Calculated properties

Within r2SCAN ΔSCF on r2SCAN+rVV10 geometries, a Mo atom (in ClMoO2; bonded to 2 O and Cl, and to O and Mo of the surface) of the adsorbed product of the step MoO2Cl2 → MoO2Cl* + Cl* on p(2×1)-O/Mo(110) (0.5 ML, threefold hollow) (adsorption density 0.89 nm⁻²) (remark: not checked against measurements; the product may have lower forms; less sure for a transition metal in a compound) is found to have a Mo 3d5/2 CLS (reference: Mo bonded to 2 O and 2 Cl in MoO<sub>2</sub>Cl<sub>2</sub> gas, adsorbate-free surface WF added) of -4.99 eV, a Mo 3d5/2 initial-state CLS (vs. Mo bonded to 2 O and 2 Cl in gas-phase MoO<sub>2</sub>Cl<sub>2</sub>, adsorbate-free surface work function added) of -0.87 eV and a final-state (screening) part of the Mo 3d5/2 shift (relative to Mo bonded to 2 O and 2 Cl in gaseous MoO2Cl2, after adding the adsorbate-free surface's work function) of -4.12 eV.
Si–O bond cleavage in Si(OSiH<sub>3</sub>)(OH)<sub>2</sub>-OH (a cluster model of SiO<sub>2</sub>) by H<sub>2</sub>PO<sub>4</sub>⁻ in aqueous solution (microsolvated by 3 extra waters, 1 mol/L etchant, associative route) was studied in LC-ωPBE-D3(BJ)/SMD//B3LYP-D4 (remark: this method missed its lab check; the change with temperature is unreliable), where its base-10 logarithm of the per-bond Eyring rate in s⁻¹ at 80 °C and an etchant concentration of 1 mol L⁻¹ equals 4.0 and its base-10 logarithm of the per-bond Eyring rate in s⁻¹ at 160 °C and an etchant concentration of 1 mol L⁻¹ equals 3.8.
Within RPBE on rescaled r2SCAN geometries, an unsupported Ø 1.36 nm nanowire with [110] axial orientation, made of zirconium trialuminide (Al<sub>3</sub>Zr) (#139) (D0_23, 48-atom axial repeat (Al<sub>36</sub>Zr<sub>12</sub>), T = 300 K, axial transport) (remark: not checked against measurements; functionals differ widely on its moments; its moments gain little, and may vanish with more k-points) is found to have a ballistic electrical conductance for a chemical potential shift of -0.2 eV of 4.98 G₀, a ballistic electrical conductance for a chemical potential shift of -0.1 eV of 4.54 G₀, a ballistic electrical conductance for a chemical potential shift of +0.1 eV of 6.29 G₀ and a ballistic electrical conductance for a chemical potential shift of +0.2 eV of 5.16 G₀.
Within DD-r2SCAN, Be on the Ga site neighboring Te on the As site in zinc-blende gallium monoarsenide (minimum-energy configuration at every charge state) is found to have a relaxation volume in charge state 0 of -0.1 Å3, a biaxial strain coefficient of the formation energy, (001) plane, tensile strain positive, charge state q = 0 of 0 meV/%, a strain sensitivity of the defect formation energy under [110] uniaxial tensile stress, signed minimum over orientations (q = 0) of -1 meV/% and a dE_f/dε for uniaxial stress ∥ [110] (ε > 0 in tension, q = 0, max. over orientations) of 1 meV/%.